DFT results

Within PBE, MgAgZnSb in F4̄3m, #216 is found to have an electronic DOS in a window of about ±0.2 eV centered on the Fermi energy of 0.338 states/eV per atom and an average Fermi velocity of 9.344 10⁵ m/s.

PtTe in R3̄m, #166 was studied in LDA, where its electronic DOS in a window of about ±0.2 eV centered on the Fermi energy equals 0.492 states/eV per atom and its average Fermi velocity equals 7.824 10⁵ m/s.

ZrTiC in R3m, #160 was studied in PBEsol, where its electronic DOS in a window of about ±0.2 eV centered on the Fermi energy equals 0.562 states/eV per atom and its average Fermi velocity equals 3.170 10⁵ m/s.

Within LDA, InGaBi₂ in P4/mmm, #123 (+4.5% biaxial strain in (001), no Poisson relaxation) is found to have an electronic DOS in a window of about ±0.2 eV centered on the Fermi energy of 0.541 states/eV per atom, an average Fermi velocity of 9.272 10⁵ m/s, a strain energy of 31.71 meV per atom and a direction-averaged in-plane stress σip (positive for tension) of 3.787 GPa.

HfCo₂Si in P4/mmm, #123 (+0.5% [110] uniaxial strain) was studied in rev-vdW-DF2, where its electronic DOS in a window of about ±0.2 eV centered on the Fermi energy equals 0.694 states/eV per atom.

TaNbW₂Mo₂ in Amm2, #38 was studied in PBE, where its electronic DOS in a window of about ±0.2 eV centered on the Fermi energy equals 0.477 states/eV per atom.

Within PBE, Au2BaSnO4 in P-3m1 (on the lattice of Au2PbSnO4) (remark: doubtful) is found to have an electronic DOS in a window of about ±0.2 eV centered on the Fermi energy of 0.652 states/eV per atom.

rock-salt TiC in Fm-3m was studied in PBEsol, where its electronic DOS in a window of about ±0.2 eV centered on the Fermi energy equals 0.149 states/eV per atom.

BaNiOSe in Cmcm, #63 (+1% [100] uniaxial strain) was studied in PBE, where its electronic DOS in a window of about ±0.2 eV centered on the Fermi energy equals 0.678 states/eV per atom, its strain energy equals 0.330 meV per atom and its stress along the uniaxial loading direction (positive for tension) equals 0.742 GPa.

Hf₂SeTe₃ in P3m1, #156 (at 6 GPa) was studied in rVV10, where its electronic DOS in a window of about ±0.2 eV centered on the Fermi energy equals 0.407 states/eV per atom.

HfZrAlN₃ in P3m1, #156 was studied in PBE, where its electronic DOS in a window of about ±0.2 eV centered on the Fermi energy equals 0.169 states/eV per atom.

Within rev-vdW-DF2, TaMoS2Te2 in P3m1 is found to have an electronic DOS in a window of about ±0.2 eV centered on the Fermi energy of 0.591 states/eV per atom.

rock-salt aluminum arsenide in Fm3̄m, #225 was studied in PBEsol, where its electronic DOS in a window of about ±0.2 eV centered on the Fermi energy equals 0.393 states/eV per atom and its average Fermi velocity equals 7.567 10⁵ m/s.

Within rev-vdW-DF2, LuGa₃ in Pm3̄m, #221 is found to have an electronic DOS in a window of about ±0.2 eV centered on the Fermi energy of 0.375 states/eV per atom, an average Fermi velocity of 8.093 10⁵ m/s, a VRH shear modulus G of 38.46 GPa, an isotropic Young's modulus in the Voigt–Reuss–Hill (VRH) scheme of 97.37 GPa, a second-order elastic constant C11 of 118.7 GPa and a second-order elastic constant C12 of 44.65 GPa.

A two-dimensional (2D) nanosheet of ReMoSe₃S was studied in PBEsol, where its electronic DOS in a window of about ±0.2 eV centered on the Fermi energy equals 0.456 states/eV per atom.

A two-dimensional (2D) nanosheet of HfZrSn₂Te₈ (isotropic in-plane strain of -1.5%) was studied in r2SCAN, where its electronic DOS in a window of about ±0.2 eV centered on the Fermi energy equals 0.304 states/eV per atom, its strain energy equals 4.335 meV per atom and its average in-plane stress (tensile positive) equals -0.921 N/m.

Within PBE+SOC, ZrTi₂VC₄ in Pmmm, #47 is found to have an electronic DOS in a window of about ±0.2 eV centered on the Fermi energy of 0.322 states/eV per atom.

Within LDA, PtPd₂NiSi₄ in Pm, #6 ((001) in-plane biaxial strain of -1%) is found to have an electronic DOS in a window of about ±0.2 eV centered on the Fermi energy of 0.288 states/eV per atom, a strain energy of 2.595 meV per atom and a direction-averaged in-plane stress σip (positive for tension) of -2.643 GPa.

Within r2SCAN, rock-salt zirconium nitride in Fm3̄m, #225 is found to have an electronic DOS in a window of about ±0.2 eV centered on the Fermi energy of 0.325 states/eV per atom and an average Fermi velocity of 10.46 10⁵ m/s.

Within r2SCAN, Ti₃Ni₃Al₂ in Pm, #6 ([001] axis strained by +2%, remaining dimensions unchanged) is found to have an electronic DOS in a window of about ±0.2 eV centered on the Fermi energy of 0.833 states/eV per atom.

Within PBEsol, AuCu₃In₂ in P6̄m2, #187 is found to have an electronic DOS in a window of about ±0.2 eV centered on the Fermi energy of 0.212 states/eV per atom.

Within PBE+SOC, hcp tantalum is found to have an electronic DOS in a window of about ±0.2 eV centered on the Fermi energy of 1.339 states/eV per atom and an average Fermi velocity of 4.552 10⁵ m/s.

Within SCAN, PdCo₃ in P6̄m2, #187 is found to have an electronic DOS in a window of about ±0.2 eV centered on the Fermi energy of 0.723 states/eV per atom, an average Fermi velocity of 3.885 10⁵ m/s, a degree of spin polarisation around EF of -61.80 % and a largest on-site spin moment of 1.916 μ_B.

Within RPBE, GeWO5 in Amm2 is found to have an electronic DOS in a window of about ±0.2 eV centered on the Fermi energy of 0.123 states/eV per atom.